Simulation summary

With PBE+D3(BJ), we obtain for a neutral S vacancy (site 4 of 7) in Sn4S7Se (space group Pm) (24-atom cell, from the pure elements) an E_form of 1.75 eV.
With DFT (PBEsol), we obtain for a neutral Sc vacancy in ScAuGe (space group P63mc) (36-atom cell, from the pure elements) an E_form of 2.64 eV.
With DFT-LDA, we obtain for neutral interstitial Li (Li_i) in titanium orthosilicate (space group I-4, #82) (24 atoms per supercell, pure elements as reference) (remark: doubtful: it includes the strain energy of another functional's geometry) an E_form of -0.06 eV.
With DFT (PBE), we obtain for neutral Re on the Si site (Re_Si) (6-fold site) in TiReSi (space group P-62m, #189) (27 atoms per supercell, pure elements as reference) an E_form of 3.66 eV.
Calculations on a neutral Sc vacancy (V_Sc) (next to 1 C, 3 Cl and 2 O) in a sheet of Sc4COCl4 (20 atoms per supercell, pure elements as reference) with PW91 (remark: doubtful: it includes the strain energy of another functional's geometry) yield an E_form of 2.61 eV.
Calculations on neutral Ga on the Te site (Ga_Te) (next to 3 In) in In3GaTe2Se2 (space group P3m1, #156) (32 atoms per supercell, pure elements as reference) with SevenNet-l3i5+D3(BJ) (machine-learned potential) yield an E_form of 1.54 eV.
With PET-OMat-S (machine-learned potential), we obtain for neutral Sc on the Y site (Sc_Y) (site 2 of 2) in YScAlN3 (space group P1, #1) (24 atoms per supercell, pure elements as reference) an E_form of -0.70 eV.
With SevenNet-l3i5 (machine-learned potential), we obtain for neutral W on the Ta site (W_Ta) in TaWC2 (space group Pmm2, #25) (32 atoms per supercell, pure elements as reference) an E_form of -0.13 eV.
With DFT-LDA, we obtain for a neutral Te vacancy (V_Te) in Li3TlTe3 (space group Pm-3m, #221) (28 atoms per supercell, pure elements as reference) (remark: doubtful: it includes the strain energy of another functional's geometry) an E_form of -0.16 eV.
Calculations on a neutral Sb vacancy (V_Sb) in GST124 (space group R-3m, #166) (28 atoms per supercell, pure elements as reference) with PET-OMat-S (machine-learned potential) yield an E_form of 0.25 eV.
With PET-OMat-S (machine-learned potential), we obtain for a neutral Zr vacancy (V_Zr) (site 2 of 2) in zirconium carbide (space group R3m, #160) (C-rich case, periodic cell with 28 atoms) (remark: doubtful: it includes the strain energy of another functional's geometry) an E_form of 4.84 eV.
With DFT (r2SCAN), we obtain for a neutral Ge vacancy (V_Ge) (site 1 of 3) in SnGe3Se2Te2 (space group Pm, #6) (32 atoms per supercell, pure elements as reference) an E_form of 0.38 eV.
Calculations on a neutral Mg vacancy (V_Mg) in wurtzite magnesium oxide (space group P6_3mc, #186) (O-rich case, periodic cell with 36 atoms) with DFT (PBEsol) yield an E_form of 3.50 eV.
With r²SCAN+rVV10, we obtain for a neutral Mo-on-Hf antisite (site 1 of 2) in Hf3MoC4 (space group R-3m) (32-atom cell, from the pure elements) (remark: doubtful: it includes the strain energy of another functional's geometry) an E_form of 2.45 eV.
With PET-MAD-S 1.6 (machine-learned potential), we obtain for neutral W on the Mo site (W_Mo) (site 2 of 2) in NbWMo2S8 (space group Pmm2, #25) (24 atoms per supercell, pure elements as reference) (remark: doubtful: it includes the strain energy of another functional's geometry) an E_form of 0.20 eV.
With PET-OMat-S (machine-learned potential), we obtain for a neutral Cu vacancy (V_Cu) in theta-Al2Cu (Al-rich case, periodic cell with 24 atoms) an E_form of 0.35 eV.
With DFT (PBEsol), we obtain for a neutral Al vacancy (site 3 of 6) in TaNbMo2Al12 (space group Pmmm) (32-atom cell, from the pure elements) an E_form of 1.31 eV.
Calculations on a neutral O interstitial in BaSrRu2O6 (space group Amm2) (30-atom cell, from the pure elements) with DFT (r2SCAN) yield an E_form of 1.27 eV.
With DFT (r2SCAN), we obtain for a neutral C vacancy (V_C) in GeSi4C (space group P3m1, #156) (24 atoms per supercell, pure elements as reference) an E_form of -0.72 eV.
Calculations on a neutral O vacancy (V_O) in MgZnO2 (space group P-4m2, #115) (32 atoms per supercell, pure elements as reference) with DFT (PBE) yield an E_form of 4.66 eV.
With DFT (r2SCAN), we obtain for a neutral Al vacancy (V_Al) in Ti3AlN4 (space group P-43m, #215) (32 atoms per supercell, pure elements as reference) an E_form of 1.96 eV.
With DFT (r2SCAN), we obtain for a neutral Se vacancy (V_Se) in Cd2SSe (space group P-4m2, #115) (32 atoms per supercell, pure elements as reference) an E_form of 3.17 eV.
Calculations on neutral Ir on the Sc site (Ir_Sc) in SrScIr4 (space group F-43m, #216) (24 atoms per supercell, pure elements as reference) with SevenNet-0 (machine-learned potential) yield an E_form of 3.52 eV.
Calculations on a neutral Se vacancy (V_Se) (site 1 of 3) in a sheet of Mo4Se7S (36 atoms per supercell, pure elements as reference) with MACE-MPA-0 (machine-learned potential) yield an E_form of 2.28 eV.
With DFT (PBEsol), we obtain for a neutral Rb interstitial (Rb_i) in RbLuOS (space group R3m, #160) (28 atoms per supercell, pure elements as reference) (remark: doubtful: it includes the strain energy of another functional's geometry) an E_form of 3.85 eV.
Calculations on a neutral W vacancy (V_W) in TaWTe4 (space group P-6m2, #187) (24 atoms per supercell, pure elements as reference) with MACE-MPA-0 (machine-learned potential) (remark: doubtful: it includes the strain energy of another functional's geometry) yield an E_form of 1.22 eV.
With DFT (PBEsol), we obtain for a neutral Ge interstitial in Sn4GeSeTe4 (space group Cm) (30-atom cell, from the pure elements) (remark: doubtful) an E_form of 1.98 eV.
With DFT (PBEsol), we obtain for a neutral Mg vacancy (V_Mg) (site 1 of 3) in Mg6CdZnO8 (space group P4/mmm, #123) (32 atoms per supercell, pure elements as reference) an E_form of 6.68 eV.
With DFT (PBE), we obtain for a neutral N vacancy (V_N) in indium nitride (In-rich case, periodic cell with 36 atoms) an E_form of 1.46 eV.
Calculations on a neutral Li vacancy (V_Li) (site 1 of 2) in lithium peroxide (space group P-62m, #189) (Li-rich case, periodic cell with 36 atoms) with WC yield an E_form of 3.45 eV.
With DFT (PBEsol), we obtain for neutral Nb on the Ti site (Nb_Ti) (next to 12 Co, 2 Nb and 2 Ti) in Ti2NbCo8Al (space group Pmm2, #25) (24 atoms per supercell, pure elements as reference) an E_form of 0.51 eV.
Calculations on a neutral Ni vacancy (V_Ni) in RuNi2AgAl4 (space group R-3m, #166) (32 atoms per supercell, pure elements as reference) with PET-OMat-S (machine-learned potential) yield an E_form of 1.33 eV.